Simulation summary

1. the gas-phase reaction SnCl3(NHEt) → SnCl3 + NHEt: ωB97M-V//PBE0-D3(BJ) (remark: not checked against measurements) bond strength as the dissociation enthalpy at T = 298 K 271.7 kJ/mol, ΔG_r at 298 K and 1 bar 218 kJ/mol, ΔG_r at 500 K and 1 bar 180 kJ/mol, ΔG_r at 700 K and 1 bar 142 kJ/mol
2. gas-phase reaction AlCl2(Me-amd) → AlCl(Me-amd) + Cl, Me-amd: N,N'-dimethylacetamidinato: ωB97M(2)//PBE0-D3(BJ) (remark: not checked against measurements; a structure keeps a stray imaginary mode) bond strength as the dissociation enthalpy at T = 298 K 519.4 kJ/mol
3. gas-phase reaction TiHCl3 → TiCl3 + H: ωB97M(2)//PBE0-D3(BJ) (remark: not checked against measurements) bond strength as the dissociation enthalpy at T = 298 K 212.9 kJ/mol
4. gas-phase reaction Cu(hfac)(SMe2) → Cu(hfac) + Me2S, hfac: hexafluoroacetylacetonato: ωB97M-V//PBE0-D3(BJ) (remark: this method missed its lab check) bond strength as the dissociation enthalpy at T = 298 K 138.4 kJ/mol, ΔG_r at 298 K and 1 bar 93 kJ/mol, ΔG_r at 500 K and 1 bar 60 kJ/mol, ΔG_r at 700 K and 1 bar 27 kJ/mol